DFT results

At the optB88-vdW//rev-vdW-DF2 level, SiH2I2* → SiH2I* + I* on Co/Si-terminated CoSi(100) with 5.1 I/nm² preadsorbed (1.17 nm² of surface per periodic cell) (remark: the same calculation in rev-vdW-DF2 missed its lab check on clean surfaces' barriers; the layer rearranges into a higher form than its reference, and a lower one may exist; the search may have missed a lower arrangement of the layer; only an estimate, as no saddle converged) shows a reverse reaction barrier with respect to separately adsorbed products of 0.31 eV.

At the r2SCAN+rVV10//rev-vdW-DF2 level, the reaction SiH3Cl* → SiH3* + Cl* on Ni/Si-terminated NiSi(111) precovered with 8.6 CO per nm² (1.16 nm² cell) (remark: the same calculation in rev-vdW-DF2 missed its lab check on clean surfaces' barriers; the surface itself rearranges; the layer rearranges into a higher form than its reference, and a lower one may exist; the barrier may be too high, as the path starts above the reactants' lowest state) shows a reverse reaction barrier with respect to separately adsorbed products of 2.63 eV.